First-principles data

Within vdW-DF-cx, tetragonal Fe2AuCo2NiGa2 (space group P-4m2) (remark: doubtful: it includes the strain energy of another functional's geometry) is found to have a formation energy of -0.07 eV per atom.

Within DFT-PBEsol, V4MoSi3 (space group I4/mcm) is found to have a formation energy of -0.59 eV per atom.

monoclinic ScInTa2O8 (space group P2) was studied in DFT-r2SCAN, where its formation energy equals -3.08 eV per atom.

Within DFT-r2SCAN, ZrBi (space group P213) is found to have a formation energy of -0.47 eV per atom.

Cu2SrGeS4 (space group I-42m) was studied in SOGGA11, where its formation energy equals -0.62 eV per atom.

rhombohedral HgPtF6 (space group R-3) was studied in DFT-r2SCAN (remark: doubtful: it includes the strain energy of another functional's geometry), where its formation energy equals -1.57 eV per atom.

Within DFT-PBEsol, Ca3Fe2O5Cl2 (space group I4/mmm) (remark: doubtful) is found to have a formation energy of -2.20 eV per atom.

CdPd5Zn2 (space group P4/mmm) was studied in DFT-r2SCAN, where its formation energy equals -0.43 eV per atom.

orthorhombic Ga5PAs4 (space group Imm2) was studied in LAK (remark: doubtful: it includes the strain energy of another functional's geometry), where its formation energy equals -0.49 eV per atom.

tetragonal InAl4Sb2As3 (space group I-4m2) was studied in DFT-r2SCAN, where its formation energy equals -0.41 eV per atom.

hexagonal Ti4InSiN2 (space group P-6m2) was studied in optB88-vdW (remark: doubtful: it includes the strain energy of another functional's geometry), where its formation energy equals -1.24 eV per atom.

Y3Co3Ge (space group Cmcm) was studied in DFT-r2SCAN, where its formation energy equals -0.25 eV per atom.